First-principles data

HfZrO4 (#7), nearest-neighbor V_Hf–W_Hf pair, polar orthorhombic phase, Hf and Zr in alternate (001) planes, charge -1, spin 1/2, about C1 symmetry, nucleus: O with 1 Hf at 2.12 Å, 1 Zr at 2.15 Å and 1 O at 2.23 Å, with the most spin by DD-PBE0 on HSE06 geometries (remark: this charge is never the stable one) -> a_iso(¹⁷O) -41.9 MHz, ¹⁷O anisotropic hfi parameter (A∥ − a)/2 -124 MHz, ¹⁷O quadrupolar coupling constant CQ -13.7 MHz, Voronoi spin population of the atom 0.820 electrons
a-In–Ga–Zn–O with cation ratio In:Ga:Zn = 5:1:6, O atom (neighbours Zn at 1.88 Å (which has 3 O), Zn at 2.01 Å (4 O), Zn at 2.02 Å (4 O), Zn at 2.10 Å (4 O); 2.3 Å from the defect) at an O vacancy with one H 4.0 Å away (charge 0; as H on metal; the missing O was bonded to 4 Zn; the metals nearest to the vacant site are Zn at 1.7 Å, Zn at 1.9 Å, Zn at 2.0 Å, In at 2.5 Å and Zn at 3.2 Å) by LAK on r²SCAN geometries (remark: a learned potential made the glass; it may ionize in a larger cell; this form is never the stable one in HSE06) -> site-projected s spin magnetisation (PAW sphere) 0.004 electrons, atomic p spin population (PAW sphere) 0.060 electrons
SiHOC(CH3)(CHC(CH3)(O))(ads) → acac(ads) + SiH(ads) on CoSi2(110) (Co/Si-terminated), acac: acetylacetonate by r²SCAN+rVV10//rev-vdW-DF2 (remark: the same calculation in rev-vdW-DF2 missed its lab check; the surface itself rearranges; only an estimate, as no saddle converged) -> intrinsic activation energy of the surface step, from the adsorbed reactant 0.54 eV
bare GaAs(110), surface Ga atom (bonded to 3 As, and to F of the adsorbate; 2.4 Å below the adsorbate-free surface's top heavy atom) beside reacted ClF3 (split into Cl (on As), F (on As) and 2 × F (on Ga)), coverage 0.74 per nm² by r²SCAN ΔSCF on r²SCAN+rVV10 geometries (remark: its lab check passed, but had no case like this; other products may be lower) -> Ga 2p3/2 binding energy shift relative to the substrate peak 0.50 eV, initial-state contribution to the Ga 2p3/2 core-level shift relative to the substrate peak 0.15 eV, screening component of the substrate-referenced gallium 2p3/2 binding-energy shift 0.35 eV
Pt(111) (clean surface), ordered monolayer of the phosphonic acid C6H6F9O3P (R-PO(OH)2 → RPO3H* + ½ H2, R = 1H,1H,2H,2H-perfluorohexyl), 3 molecules per nm², 1 per cell by optB88-vdW on rev-vdW-DF2 geometries (remark: not checked against measurements) -> average reaction energy per adsorbate (uncoated surface and gas as reference, negative = favourable) -1.57 eV
wurtzite GaN (#186), nearest-neighbor Li_i–Mn_Ga pair, charge 0, spin 5/2, about Cs symmetry, nucleus: Li with 3 N at 1.94 to 1.99 Å, 1 Mn at 2.31 Å and 5 Ga at 2.33 to 2.45 Å, part of the defect, 2.31 Å from the atom with the most spin by r²SCAN on HSE06 geometries -> isotropic hyperfine constant a(⁷Li) 2.25 MHz, ⁷Li dipolar hyperfine coupling T (A∥ = a_iso + 2T) 2.35 MHz, nuclear quadrupole coupling constant of lithium-7 -0.15 MHz, Voronoi spin population of the atom 0.038 electrons
tetragonal SrTiO3 (I4/mcm), Ru on Ti's site, net spin 2 μB at charge +2 and 3 μB at charge +1 by r2SCAN meta-GGA (remark: depends on the cell's size; may include a distortion of the host itself; such energies were too low in their lab check) -> vertical emission energy for recombination of a conduction band electron with the defect in charge state +2 1.48 eV, vertical photoionisation energy for hole release from charge state +2 0.82 eV
Si(001)-(2×1) surface terminated with hydrogen except at the reaction site, band of the rock of CH3 bonded to Ge (2 modes per cell) at the reacting site after the step SiH3CH3(g) → SiH3* + CH3* (at the two atoms of one dimer (bare Ge and bare Ge)), 2.4 nm² cell by rev-vdW-DF2 (remark: not checked against measurements; the product may have lower forms) -> IIR per cell (E ⊥ surface) 0.2 km/mol
amorphous In-Ga-Zn oxide (In:Ga:Zn = 3:1:1), 11 non-hydroxyl O atoms (those within 4 Å of the defect) at interstitial H (charge +1; as a hydroxyl; nearest metals Zn at 2.4 Å, Zn at 2.4 Å, In at 2.7 Å, In at 2.9 Å and Ga at 3.0 Å) by r2SCAN meta-GGA (remark: not checked against measurements; a learned potential made the glass; without the cell's charged background, about 0.2 eV higher per unit of positive charge) -> average initial-state O 1s BE shift vs. the same atoms in the defect-free cell 0.06 eV
clean 4H-SiC(11-20) surface, O atom (in OH; bonded to H, and to Si of the surface) of reacted H2O (split into OH (on Si) and H (on C)), coverage 0.93 per nm² by r²SCAN ΔSCF on r²SCAN+rVV10 geometries (remark: other products may be lower) -> O 1s core-level binding energy (CLBE, from the surface's pre-adsorption vacuum level, aligned to one measured peak) 536.54 eV
a-InGaO (In:Ga = 1:5), O atom (bonded to 3 Ga; 3.61 Å from the defect) at interstitial H (charge -1; as H on metal; nearest metals Ga at 1.6 Å, Ga at 2.3 Å, Ga at 2.4 Å, Ga at 2.9 Å and In at 3.2 Å) by r2SCAN meta-GGA (remark: such values missed their lab check; a learned potential made the glass; usually not the lowest form at this charge) -> ¹⁷O quadrupolar coupling constant C_Q 6.33 MHz, EFG asymmetry parameter η 0.17
surface reaction cyclo[C(CHCH2)CCCHCH]* → cyclo[C(CHCH)CCCHCH]* + H* over the Al-terminated (100) plane of NiAl by rev-vdW-DF2 (remark: this method missed its lab check) -> intrinsic activation energy of the surface step, from the adsorbed reactant 0.73 eV